{"compound": "WMoS₃Te", "space_group": "P3m1", "system": "neutral point defect V_S (site 1 of 3), 24 atoms per supercell", "method": "PBE", "total spin magnetic moment of the cell [μB]": 0.000, "max. atomic spin moment ms [μB]": 0.000}
{"compound": "TlInP₂S₇", "space_group": "C2", "system": "point defect Ge_P, dopant: Ge, 25%", "method": "LAK", "total spin magnetic moment of the cell [μB]": 1, "max. atomic spin moment ms [μB]": 0.326}
{"compound": "Ga2SeS", "system": "neutral Ga-on-Se antisite in a sheet, 32-atom cell", "method": "revTPSS", "remark": "doubtful", "total spin magnetic moment of the cell [μB]": 0.500, "max. atomic spin moment ms [μB]": 0.087}
{"compound": "WMo₃S₆Se₂", "space_group": "Pm", "system": "point defect Bi_S (site 1 of 6), dopant: Bi, 8.33%", "method": "PBE", "remark": "doubtful: the moment doesn't fit the electron count, so bands are partly filled on this k-mesh", "total spin magnetic moment of the cell [μB]": 0.762, "max. atomic spin moment ms [μB]": 0.190}
{"compound": "ScBi2GaO6", "space_group": "R3", "system": "Pb substituting for Bi (site 1 of 2), 1 in 8", "method": "SCAN", "total spin magnetic moment of the cell [μB]": 1.001, "max. atomic spin moment ms [μB]": 0.191}
{"compound": "Rb4AgFeF8", "space_group": "C2/m", "system": "neutral Ag-on-Rb antisite (site 1 of 2), 28-atom cell", "method": "r2SCAN", "remark": "not the ground state; doubtful: the moment doesn't fit the electron count, so bands are partly filled on this k-mesh", "total spin magnetic moment of the cell [μB]": 9.837, "max. atomic spin moment ms [μB]": 3.941}
{"compound": "PbFCl", "space_group": "Pmmn", "system": "point defect O_F, doped at 1 in 8, biaxially strained by -2% in the (100) plane", "method": "PBE", "total spin magnetic moment of the cell [μB]": 1, "max. atomic spin moment ms [μB]": 0.351}
{"compound": "Mg₂AlNbO₆", "space_group": "R3", "system": "point defect Ge_Al, 1 in every 4 substituted", "method": "mBJ", "total spin magnetic moment of the cell [μB]": 1, "max. atomic spin moment ms [μB]": 0.252}
{"compound": "SnSi₄C₅", "space_group": "Imm2", "system": "neutral point defect V_C (next to 2 Si and 2 Sn), 30 atoms per supercell", "method": "TPSS", "total spin magnetic moment of the cell [μB]": 1.946, "max. atomic spin moment ms [μB]": 0.189}
{"compound": "ferroelectric LN", "space_group": "R3c", "system": "neutral point defect Li_Nb, 40 atoms per supercell", "method": "PBEsol", "total spin magnetic moment of the cell [μB]": 4, "max. atomic spin moment ms [μB]": 0.547}
{"compound": "antifluorite Rb2S", "space_group": "Fm-3m", "system": "I substituting for S, 25% I", "method": "PBEsol", "remark": "doubtful", "total spin magnetic moment of the cell [μB]": 0.481, "max. atomic spin moment ms [μB]": 0.006}
{"compound": "InAl₄Sb₅", "space_group": "Cm", "system": "point defect Ti_Al (site 3 of 4), 1 in every 12 substituted", "method": "PBEsol", "total spin magnetic moment of the cell [μB]": 0.995, "max. atomic spin moment ms [μB]": 0.794}
{"compound": "SnSiO₄", "space_group": "I4̄", "system": "point defect F_O, dopant: F, 5%", "method": "PBE", "total spin magnetic moment of the cell [μB]": 1, "max. atomic spin moment ms [μB]": 0.692}
{"compound": "H4NF", "space_group": "P63mc", "system": "O substituting for F, 12.5% O", "method": "r2SCAN+rVV10", "total spin magnetic moment of the cell [μB]": 1, "max. atomic spin moment ms [μB]": 0.697}
{"compound": "Mo₄SSe₃Te₄", "space_group": "P3m1", "system": "point defect Fe_Mo (next to 6 Te), 1 in every 16 substituted", "method": "rVV10", "total spin magnetic moment of the cell [μB]": 1.999, "max. atomic spin moment ms [μB]": 1.949}
{"compound": "GeSi₂N₄", "space_group": "I4̄2d", "system": "point defect In_Si, dopant: In, 25%", "method": "PBE", "total spin magnetic moment of the cell [μB]": 1, "max. atomic spin moment ms [μB]": 0.167}